Simulation summary

According to derived from HSE06, and from the study of doping limits (r²SCAN+rVV10, against HSE06's band edges), Zn3AsICl2 in Pm, #6 has a Fermi energy range ΔE_F between the two doping limits of 1.83 eV.
At the derived from HSE06, and from the study of doping limits (r²SCAN+rVV10, against HSE06's band edges) level, Ag3TaS4 in P-43m, #215 shows a Fermi energy range ΔE_F between the two doping limits of 1.58 eV.
According to derived from HSE06, and from the study of doping limits (r²SCAN, against HSE06's band edges), NaCl-type TlI has a Fermi energy range ΔE_F between the two doping limits of 2.63 eV.